MS1 run on trigonal Be₃Zn₂CdSe₃Te₃ (space group P31m) finished: heat of formation = -0.57 eV atom⁻¹
GGA-PBEsol run on trigonal ZrNb₃Al₂C₂ (space group P3m1) finished: heat of formation = -0.62 eV atom⁻¹
r²SCAN run on triclinic Y₂Sc₄As₃Te₃ (space group P1̄) finished: heat of formation = -1.60 eV atom⁻¹
SOGGA run on tetragonal AlSb (space group P4₂/mnm) (remark: doubtful: it includes the strain energy of another functional's geometry) finished: heat of formation = 0.05 eV atom⁻¹; vs measured: AlSb (zincblende, F-43m): formation enthalpy = -50.2 kJ/mol (300 K)
optB88-vdW run on rhombohedral HfZrSnS₆ (space group R3), 2D sheet, 1 monolayer (remark: doubtful: it includes the strain energy of another functional's geometry) finished: heat of formation = -1.20 eV atom⁻¹
PBEsol+D3(BJ) run on triclinic KRb₃Al₄As₄O₂ (space group P1) (remark: doubtful: it includes the strain energy of another functional's geometry) finished: heat of formation = -1.19 eV atom⁻¹
DFT-LDA run on orthorhombic TiBr₂Cl (space group Ama2) (remark: doubtful: it includes the strain energy of another functional's geometry) finished: heat of formation = -1.67 eV atom⁻¹
HSE run on monoclinic KAlS₂ (space group C2/c) finished: heat of formation = -1.41 eV atom⁻¹
r²SCAN run on Fe3Ir (space group Pmmn) (remark: doubtful: it relaxed to a cell whose proportions differ from the given one's by over 8%) finished: heat of formation = 0.01 eV atom⁻¹
GGA-PBEsol run on orthorhombic ScHfZr₂ (space group Pnma) finished: heat of formation = -0.02 eV atom⁻¹
PET-MAD-S 1.6 (machine-learned potential) run on tetragonal Sc₅SnBi₄ (space group I4/m) finished: heat of formation = -0.78 eV atom⁻¹
DFT-LDA run on tetragonal ZnGa₂SiAs₄ (space group I4̄2m) finished: heat of formation = -0.25 eV atom⁻¹